Calculated properties

Task: estimate the CCSD(T)-corrected RPA+rSE//r²SCAN+rVV10 result for HF adsorbed on α-cristobalite SiO2(101) with 4.9 NH2 per nm² (coverage 0.61 per nm², intact) (remark: not checked against measurements; the surface is metastable, as it has a lower form).
Answer: adsorption energy (negative if bound) -0.59 eV

Q: What does RPBE-D3//r²SCAN+rVV10 give for trisilylamine adsorbed on β-Si3N4(0001) with 6.0 F and 6.0 NH per nm² (adsorbed without dissociation, 0.67/nm²) (remark: not checked against measurements)?
A: The adsorption energy (negative if bound) is -0.48 eV.

Task: estimate the RPBE result for HF on the clean W-terminated WC(0001) surface (adsorbed without dissociation, 1.14/nm²) (remark: the same calculation in r2SCAN+rVV10 missed its lab check).
Answer: adsorption energy (negative if bound) -0.10 eV

Task: estimate the RPBE//rev-vdW-DF2 result for BF3 adsorbed on Ru(0001) (remark: the same calculation in rev-vdW-DF2 missed its lab check).
Answer: adsorption energy (negative if bound) 0.11 eV and formation energy (against HF(g), BH3(g) and H2(g)) -3.69 eV

Q: What does r²SCAN+rVV10//rev-vdW-DF2 give for SiBrCl3 bound to the Si-terminated (210) face of HfSi (unit cell with b < c < a) (remark: the same calculation in rev-vdW-DF2 missed its lab check)?
A: The adsorption energy (negative if bound) is -0.78 eV and the formation energy (against HCl(g), SiH4(g), HBr(g) and H2(g)) is -4.04 eV.

Q: What does rev-vdW-DF2//r²SCAN+rVV10 give for Hf(NMe2)4 adsorbed on Ge(100)-(2×1), with one OH and one H on each dimer, and every OH on the same side of the row (adsorbed without dissociation, 0.78/nm²) (remark: not checked against measurements; at best metastable, as a reacted form is lower in r2SCAN+rVV10)?
A: The adsorption energy (negative if bound) is -1.11 eV.

Q: What does rev-vdW-DF2//r²SCAN+rVV10 give for CF2 adsorbed on Si0.5Ge0.5(100), with OH on each dimer's Si and H on its Ge, on alternate sides of the row (coverage 0.82 per nm², intact) (remark: not checked against measurements; one random arrangement of the alloy; at best metastable, as a reacted form is lower in r2SCAN+rVV10)?
A: The adsorption energy (negative if bound) is -0.62 eV.

Task: estimate the HSE06-D3//r²SCAN+rVV10 result for BuPO3H2 adsorbed on bare α-MoO3(010) (adsorbed without dissociation, 0.77/nm²) (remark: not checked against measurements).
Answer: adsorption energy (negative if bound) -0.84 eV

Task: estimate the r²SCAN+rVV10//rev-vdW-DF2 result for NO adsorbate on PtSi(011) with Si termination, indexed with axes b < a < c (remark: the same calculation in rev-vdW-DF2 missed its lab check).
Answer: adsorption energy (negative if bound) -1.50 eV and formation energy (against NH3(g), H2O(g) and H2(g)) 2.96 eV

Task: estimate the r²SCAN+rVV10 result for AsH3 adsorbed on amorphous HfO2 with 6.7 OH per nm² (coverage 0.84 per nm², intact) (remark: not checked against measurements; one small patch, and a learned potential made the glass).
Answer: adsorption energy (negative if bound) -0.53 eV

Task: estimate the RPBE//rev-vdW-DF2 result for Al(CH3)2F adsorbed on Al/Ni-terminated NiAl(110) (remark: the same calculation in rev-vdW-DF2 missed its lab check).
Answer: adsorption energy (negative if bound) -0.48 eV and formation energy (against Al(s), CH4(g), HF(g) and H2(g)) -0.45 eV

Task: estimate the r²SCAN+rVV10 result for SiH4 adsorption on Si(100)-2×1 with a single F on each atom of every dimer (adsorbed without dissociation, 0.85/nm²) (remark: not checked against measurements).
Answer: adsorption energy (negative if bound) -0.24 eV

Task: estimate the rev-vdW-DF2 result for RuO3 adsorbed on Al-terminated RuAl(100) (remark: this method missed its lab check).
Answer: adsorption energy (negative if bound) -6.58 eV and formation energy (against Ru(s), H2O(g) and H2(g)) -0.52 eV

Q: What does RPBE//rev-vdW-DF2 give for Si2H6 adsorbed on the O-precovered (12.1 nm⁻²), Si-terminated (112) surface of tetragonal MoSi2 (surface cell area 1.24 nm²) (remark: the same calculation in rev-vdW-DF2 missed its lab check on clean surfaces; the surface itself rearranges; the layer has a lower arrangement that the search missed; may include a further rebuilding of the surface)?
A: The adsorption energy (negative if bound) is 0.09 eV.

Q: What does r²SCAN+rVV10 give for TaF5 on clean CoSi2(111) with a Si-Co-Si trilayer termination (adsorbed without dissociation, 0.91/nm²) (remark: not checked against measurements; partly dissociated, with a bond stretched by over 18%; counts from the monomer, though the vapour can be largely dimers)?
A: The adsorption energy (negative if bound) is -1.60 eV.

Task: estimate the r²SCAN+rVV10 result for acetone adsorbed on bare anatase TiO2(101) (adsorbed without dissociation, 0.86/nm²).
Answer: adsorption energy (negative if bound) -1.19 eV

Task: estimate the RPBE//rev-vdW-DF2 result for C2H2 on I-precovered Rh(111) (4.0 I/nm²) (surface cell area 1.01 nm²) (remark: the same calculation in rev-vdW-DF2 missed its lab check on clean surfaces).
Answer: adsorption energy (negative if bound) -1.36 eV and change in adsorption energy from the clean surface (positive if weaker) 0.74 eV

Q: What does r²SCAN+rVV10 give for BCl3 adsorbed on hydroxylated wurtzite ZnO(0001), with 5.6 bridging OH per nm² (coverage 0.92 per nm², intact) (remark: not checked against measurements; the slab has an unscreened polarization field; at best metastable, as a reacted form is lower in r2SCAN+rVV10; a bond of the surface opens)?
A: The adsorption energy (negative if bound) is -2.83 eV.

Q: What does HSE06-D3//r²SCAN+rVV10 give for hexane adsorbed on hydroxylated α-Al2O3(0001), with 15.3 bridging OH per nm² (coverage 0.73 per nm², intact) (remark: not checked against measurements)?
A: The adsorption energy (negative if bound) is -0.67 eV.

Task: estimate the RPA+rSE@PBEsol//r²SCAN+rVV10 result for TiCl4 adsorbed on bare rutile SnO2(110) (coverage 0.78 per nm², intact) (remark: not checked against measurements; partly dissociated, with a bond stretched by over 18%; depends on the slab's thickness; at best metastable, as a reacted form is lower in r2SCAN+rVV10).
Answer: adsorption energy (negative if bound) -2.24 eV

Q: What does ωB97M-V//r²SCAN+rVV10 give for HfI4 adsorbed on bare Cu2O(111) (coverage 0.81 per nm², intact) (remark: not checked against measurements; partly dissociated, with a bond stretched by over 18%; the surface is metastable, as it has a lower form; at best metastable, as a reacted form is lower in r2SCAN+rVV10; a bond of the surface opens)?
A: The adsorption energy (negative if bound) is -4.78 eV.

Task: estimate the ωB97M-V//r²SCAN+rVV10 result for CoCp2 adsorbed on bare monoclinic ZrO2(-111) (adsorbed without dissociation, 0.75/nm²) (remark: not checked against measurements).
Answer: adsorption energy (negative if bound) -1.12 eV

Q: What does r²SCAN+rVV10//rev-vdW-DF2 give for SiF2 adsorbed on the W (110) facet (remark: the same calculation in rev-vdW-DF2 missed its lab check)?
A: The adsorption energy (negative if bound) is -3.06 eV and the formation energy (against HF(g), SiH4(g) and H2(g)) is -3.91 eV.

Task: estimate the RPBE-D3//r²SCAN+rVV10 result for AlCl3-adsorbed hydroxylated bixbyite Y2O3 (111) surface, 3.1 bridging OH groups/nm² (adsorbed without dissociation, 0.52/nm²) (remark: not checked against measurements; counts from the monomer, though the vapour can be largely dimers).
Answer: adsorption energy (negative if bound) -3.57 eV

Q: What does r²SCAN+rVV10//rev-vdW-DF2 give for Al/Co-terminated CoAl(110) with adsorbed Al(CH3)2F (remark: the same calculation in rev-vdW-DF2 missed its lab check; some starts fell apart, so it may be short-lived; the slab's lower magnetic state isn't used)?
A: The adsorption energy (negative if bound) is -1.38 eV and the formation energy (against Al(s), CH4(g), HF(g) and H2(g)) is -1.37 eV.

Task: estimate the ωB97M-V//r²SCAN+rVV10 result for SiMe3(NHSiMe3) adsorbed on bare AlN(10-10) (adsorbed without dissociation, 0.59/nm²) (remark: not checked against measurements; at best metastable, as a reacted form is lower in r2SCAN+rVV10).
Answer: adsorption energy (negative if bound) -2.26 eV

Task: estimate the r²SCAN+rVV10 result for AlEt3 adsorbed on Mo(110), with half a layer of O in threefold hollows (2×1) (adsorbed without dissociation, 0.89/nm²) (remark: not checked against measurements; counts from the monomer, though the vapour can be largely dimers; at best metastable, as a reacted form is lower in r2SCAN+rVV10).
Answer: adsorption energy (negative if bound) -1.83 eV

Q: What does RPBE//rev-vdW-DF2 give for the cyclo[C(CH2CH3)(SiI3)CHCHCHCH] ring on Ni-terminated Ni2Si(100), δ phase, axes ordered b < a < c (remark: the same calculation in rev-vdW-DF2 missed its lab check)?
A: The adsorption energy (negative if bound) is -0.37 eV and the formation energy (against CH4(g), SiH4(g), HI(g) and H2(g)) is 6.19 eV.

Q: What does vdW-DF2 give for SiCl4 adsorbate on a clean IrO2(110) substrate (adsorbed without dissociation, 0.83/nm²) (remark: the same calculation in r2SCAN+rVV10 missed its lab check; the thin slab distorts; at best metastable, as a reacted form is lower in r2SCAN+rVV10)?
A: The adsorption energy (negative if bound) is -1.11 eV.

Task: estimate the rev-vdW-DF2 result for CH3CH(CH3)OH* on TiSi2(131) (C54 phase, Si/Ti termination, cell with a < b < c) (remark: this method missed its lab check).
Answer: adsorption energy (negative if bound) -1.48 eV and formation energy (against CH4(g), H2O(g) and H2(g)) 0.65 eV

Task: estimate the rev-vdW-DF2 result for BH3 adsorbed on TiN(111) terminated by a NH monolayer that continues the N sublattice (adsorbed without dissociation, 1.08/nm²) (remark: not checked against measurements; an idealized termination; counts from the monomer, though the vapour can be largely dimers; a bond of the surface opens).
Answer: adsorption energy (negative if bound) -1.31 eV

Q: What does r²SCAN+rVV10//rev-vdW-DF2 give for AlI adsorbed on Al-terminated Al3Ti(110) (remark: the same calculation in rev-vdW-DF2 missed its lab check)?
A: The adsorption energy (negative if bound) is -2.63 eV and the formation energy (against Al(s), HI(g) and H2(g)) is -1.78 eV.